Simulation summary

crystal	symmetry	system	method	remark	interstitial C–vacancy binding energy without zero-point correction (positive = attractive) [eV]	C–vacancy binding energy (relative to interstitial C, positive for attraction, with r2SCAN ZPE correction) [eV]
titanium disilicide	Fddd	C bound to the Ti vacancy, carbon with 4 Si in its first coordination shell	PBEsol on rescaled r2SCAN geometries	not checked against measurements	0.48	0.48
cobalt aluminide	Pm-3m	C bound to the Co vacancy, C with 1 Co and 4 Al neighbors	r2SCAN+rVV10 on rescaled r2SCAN geometries	not checked against measurements; run without spin, though r2SCAN would give the crystal moments	0.44	0.48
dititanium nitride	P4_2/mnm	C bound to the Ti vacancy, C with 6 Ti and 1 N neighbors	RPBE on rescaled r2SCAN geometries	not checked against measurements; the lowest interstitial has a host atom off its site, which may take a high barrier to reach; in the undisturbed crystal it would dissolve less, bind to vacancies much more strongly and perhaps move faster	0.15	0.15